| compound | space group | functional | enthalpy of formation [eV per atom] |
|---|---|---|---|
| U3Hf4P8 | R-3m | DFT (r2SCAN) | -1.31 |